First-principles data

At the HSE06 on r²SCAN geometries level, an O atom (bonded to 2 In and 2 Ga at 1.85 to 2.43 Å) in amorphous InGaZnO4 (defect-free, quenched sample 6) (remark: such values missed their lab check; a learned potential made the glass) shows a ¹⁷O C_Q of 3.46 MHz.
At the r2SCAN level, an O atom (bonded to 3 Ga at 1.82 to 2.20 Å) in amorphous Ga2O3 (defect-free, quenched sample 4) (remark: such values missed their lab check; a learned potential made the glass) shows a ¹⁷O C_Q of 5.65 MHz and a quadrupole asymmetry parameter η of 0.54.
At the r2SCAN level, an O atom (bonded to 1 In, 1 Ga and 2 Zn; 3.45 Å from the defect) at interstitial H (charge -1; as a hydroxyl; nearest metals Zn at 2.4 Å, Zn at 2.4 Å, Zn at 2.6 Å, In at 2.6 Å and In at 2.7 Å) in amorphous indium gallium zinc oxide with an atomic ratio of In:Ga:Zn = 3:1:2 (remark: such values missed their lab check; a learned potential made the glass; it may ionize in a larger cell; metals trap two of the electrons, and in HSE06 such forms are almost never as stable as charge +1) shows a ¹⁷O C_Q of 2.11 MHz and a quadrupole asymmetry parameter η of 0.54.
At the HSE06 on r²SCAN geometries level, an O atom (bonded to 2 Ga and 1 Zn; 3.94 Å from the defect) at an O vacancy holding one H (charge +1; as H on metal; the missing O was bonded to 1 In, 1 Ga and 1 Zn; nearest metals Ga at 1.7 Å, Zn at 1.9 Å, In at 2.9 Å, Zn at 3.5 Å and Ga at 3.5 Å) in amorphous indium gallium zinc oxide with an atomic ratio of In:Ga:Zn = 1:2:1 (remark: such values missed their lab check; a learned potential made the glass; includes a lasting rearrangement of the glass) shows a ¹⁷O C_Q of 4.59 MHz.